Simulation summary

compound & space group & theory & result \\
\hline
Tl3Cu2NiBr9 & No. 164 & r2SCAN+U+rVV10 & average Bader volume of Tl 30.2 Å³; average Bader volume of Cu 11.4 Å³; average Bader volume of Ni 10.8 Å³; average Bader volume of Br 29.7 Å³ \\
Ca3Ni2Cu2Sb4 & No. 164 & r2SCAN & average Bader volume of Ca 14.5 Å³; average Bader volume of Ni 17.5 Å³; average Bader volume of Cu 19.1 Å³; average Bader volume of Sb 33.5 Å³ \\
TaPd6Au & No. 123 & r2SCAN & average Bader volume of Ta 12.5 Å³; average Bader volume of Pd 15.5 Å³; average Bader volume of Au 17.9 Å³ \\
YbRhIn2 & Cmcm & r2SCAN & average Bader volume of Yb 17.2 Å³; average Bader volume of Rh 23.1 Å³; average Bader volume of In 23.2 Å³ \\